First-principles data

reduced-density amorphous InGaZnO4 (ρ = 5.53 g cm⁻³), Ga atom (bonded to 4 O; 2.29 Å from the defect) at an O vacancy (charge +2; the missing O was bonded to 2 In and 1 Ga; nearest metals In at 2.2 Å, Ga at 2.3 Å, In at 2.4 Å, In at 3.3 Å and Ga at 3.6 Å) by r²SCAN (remark: not checked against measurements; a learned potential made the glass; without the cell's charged background, about 0.2 eV higher per unit of positive charge; with the core hole its sign may differ) => Ga 1s XPS binding energy shift (initial-state approximation) referenced to the mean of all Ga sites in the defect-free film 0.67 eV, Ga 1s binding energy shift in the initial-state approximation, relative to the same atom without the defect 0.65 eV